First-principles data

Within r2SCAN+rVV10, Cd<sub>2</sub>MgBr<sub>6</sub> [C2/m] is found to have an average Bader charge of Mg of 1.71 e, an average Bader charge of Cd of 1.08 e and an average Bader charge of Br of -0.65 e.
Zn<sub>2</sub>Rh<sub>3</sub>Zr<sub>2</sub> [C2/m] was studied in r2SCAN meta-GGA, where its average Bader charge of Zr equals 1.68 e, its average Bader charge of Rh equals -1.13 e and its average Bader charge of Zn equals 0.01 e.